Calculated properties

| formula | space group | case | method | remark | result |
|---|---|---|---|---|---|
| low-cristobalite SiO<sub>2</sub>(101) with 4.9 F per nm² | - | etch step (*O)SiF3 + Cl(g) → *O• + SiClF3(g) (Cl• breaking the last Si-O back bond, from the Si side; once the site has reacted with 2 HF), 1.63 nm² slab cell | rev-vdW-DF2//r2SCAN+rVV10 | r2SCAN+rVV10 missed its lab check on barriers; semilocal DFT tends to lower or remove radicals' barriers; without the halogen atom's spin-orbit coupling | E<sub>TS</sub> relative to the separated reactants 0.93 eV |
| titanium monosilicide | Pnma, No. 62 | sulfur trapped by the titanium vacancy | RPBE on rescaled r2SCAN geometries | not checked against measurements | base-10 logarithm of the number of vacancies per host atom needed to bind half of the sulfur atoms at 100 °C -38.2; base-10 logarithm of the number of vacancies per host atom needed to bind half of the sulfur atoms at 400 °C -21.4; base-10 logarithm of the number of vacancies per host atom needed to bind half of the sulfur atoms at 800 °C -13.6 |
| CaF<sub>2</sub> surface with (111) orientation | - | ligand transfer F* + SiCl2(CH3)2 → Cl* + SiFCl(CH3)2, which hands Cl to a top Ca atom (originally bonded to 7 F), 1.52 nm² slab cell | transition-state theory on HSE06-D3(BJ)//r2SCAN+rVV10 | r2SCAN+rVV10 missed its lab check on barriers; a lower path may exist | base-10 logarithm of the forward rate per unoccupied site in s⁻¹, from the gas at 1 Torr, 150 °C 0.6; base-10 logarithm of the forward rate per unoccupied site in s⁻¹, from the gas at 1 Torr, 250 °C 0.5; base-10 logarithm of the forward rate per unoccupied site in s⁻¹, from the gas at 1 Torr, 350 °C 0.4; base-10 logarithm of the forward rate constant in s⁻¹ at 150 °C, with the adsorbed state as the initial state 6.1; base-10 logarithm of the forward rate constant in s⁻¹ at 250 °C, with the adsorbed state as the initial state 7.1; base-10 logarithm of the forward rate constant in s⁻¹ at 350 °C, with the adsorbed state as the initial state 7.9 |
| hydroxylated (0001) surface of α-Al<sub>2</sub>O<sub>3</sub> with a bridging OH density of 15.3 nm⁻² | - | C atom (in C4H10AlO3; bonded to 3 H and C) of the adsorbed product of the step O-AlEt2* + O3 → O-AlEt(CH2CH2-OOOH)* (earlier: AlEt3 monomer binds at O-H and loses Et as C2H6), coverage = 0.73/nm2 | HSE06 ΔSCF on r2SCAN+rVV10 geometries | its lab check passed, but had no case like this; the product may have lower forms | E<sub>B</sub>(C 1s) (adsorbate-free surface E<sub>vac</sub> = 0, calibrated to one experimental line) 288.58 eV |
| 2×2-reconstructed GaN(0001) with N adatoms and H termination outside the reaction site | - | reaction OH* + H* → H2O(g) (recombinative desorption) at an adatom and the nearest rest atom (N-H and Ga-OH), in-plane supercell area 1.05 nm² | r2SCAN+rVV10 | the saddle may be that of another motion | net charge of the reacting Ga atom from Bader analysis of the transition state 1.70 e; net charge of the reacting N atom from Bader analysis of the transition state -1.49 e; net charge of the reacting H atom from Bader analysis of the transition state 0.61 e; net charge of the reacting O atom from Bader analysis of the transition state -1.19 e |
| step P(CH<sub>3</sub>)<sub>2</sub>* → PCH<sub>3</sub>* + CH<sub>3</sub>* on the (001) surface of η2-CuAl (b < c < a) with Al/Cu termination | - | - | optB88-vdW//rev-vdW-DF2 | not checked against measurements | reaction energy with each species adsorbed separately -0.16 eV |
| trigonal yttrium oxyfluoride | - | Ir<sub>Y</sub>, Δμ<sub>i</sub> = 0 for all elements, relative to the elemental phases | DFT-HSE06 | a hybrid suits this metal reservoir poorly; not checked against measurements | midgap formation energy 10.45 eV; favoured charge state with the Fermi energy at the middle of the band gap -1 e; formation energy (charge +3, Fermi level at VBM) 4.93 eV; formation energy (charge +2, Fermi level at VBM) 5.77 eV; formation energy (charge 0, Fermi level at VBM) 10.64 eV; formation energy (charge -1, Fermi level at VBM) 13.76 eV |
| bixbyite indium sesquioxide | - | V<sub>In</sub>-Ga<sub>In</sub> pair, In sites with 6 O ligands, mean bond length 2.19 Å, and 6 O ligands, mean bond length 2.19 Å, net spin moment 1 μB when the charge is -2 and 0 μB when it is -3, metastable geometry at charge -3 | HISS | one charge is never the lowest (negative U); the host also self-traps holes; such values missed their lab check | vertical emission energy for recombination of a valence band hole with the defect in charge state -3 1.23 eV |
| TiO<sub>2</sub>:Ce (α-PbO<sub>2</sub> structure, 1 Ce_Ti in the 16-f.u. cell) | - | C2 crystal, free of mechanical stress | r2SCAN+rVV10 | not checked against measurements; the α-PbO2-type cell's phonons weren't tested | average bond length d<sub>av</sub> of Ti 1.941 Å; Ti effective coordination number 5.5; average bond length d<sub>av</sub> of Ce 2.199 Å; Ce effective coordination number 5.8 |
| amorphous In-Ga oxide (In:Ga = 1:1) | - | O atom (bonded to 2 In and 1 Ga at 1.91 to 2.11 Å), defect-free, quenched sample 5 | r2SCAN with semicore states | such values missed their lab check; a learned potential made the glass; the sign means little, as η is near 1 | ¹⁷O C_Q 4.15 MHz |
| α-phase Ga<sub>2</sub>O<sub>3</sub> (space group R-3c) with 6.25% of the Ga atoms replaced by Ta (2.6×10²¹ cm⁻³) | - | neutral dopants in a periodic supercell, undoped r2SCAN lattice parameters, without SOC | HSE06 on r2SCAN geometries | not checked against measurements; dopant states pin the Fermi level, so the carrier count is an estimate | Fermi level position above the CBM 0.455 eV |
| amorphous La2O3 | - | reaction La-O + HCl → La-Cl + H-O of one molecule with one La-O bond, at one 2.82 Å bond picked as typical, with the attacked La bonded to 6 O, and the leaving O to 5 La at angles of 81°, 85°, 93° and 175° to the bond | r2SCAN+rVV10 | a learned potential made the glass; other bonds change too; the molecule falls apart with no barrier; the attacked bond doesn't fully break | ΔE<sub>ZPE</sub> for the reaction (starting from the free gas and the empty glass) 0.13 eV |